With r²SCAN, we obtain for tetragonal LiSeTl in P4/nmm an ε∞ of 7.65, a lowest zone-centre optical mode frequency of 28 cm^-1, a maximum phonon frequency ω_max at Γ (with NAC) of 405 cm^-1 and a mean polar phonon frequency of 37 cm^-1.
Calculations on orthorhombic CaCdLi in Cmcm with r2SCAN, from the optical spectrum yield a Drude plasma frequency of 4.53 eV.
Calculations on tetragonal Cs3F7Mg2 in I4/mmm with r²SCAN yield a density of 4.77 g cm⁻³, an energy relative to the most stable decomposition products of 31 meV atom⁻¹ and a cohesion energy of 4.35 eV/atom.
Calculations on Na2P2O3S3 in P1 with r2SCAN+rVV10 yield a mean atomic volume of 19.2 Å³/atom.
Calculations on hexagonal C3HfN6Zn in P-6c2 with DD-r2SCANH with spin-orbit coupling yield a DD-r²SCANH Eg(min. direct) − Eg(fundamental) of 0.09 eV.
With r²SCAN, we obtain for Ni5SiB2 in I4/mcm a magnetization M of 0.00 μ_B/atom.
With r2SCAN's bands fitted to HSE06's (with spin-orbit coupling), we obtain for hexagonal lead telluride in P63/mmc (temperature: 600, bands: hse06, doping: 20) a band gap Eg used in the calculation (HSE06 including spin–orbit interaction, overlap counted as negative) of 0.16 eV.
With PBEsol with the coupling to phonons, we obtain for NaCl-type yttrium bismuthide a Sommerfeld constant γ of 0.81 mJ/(mol K²).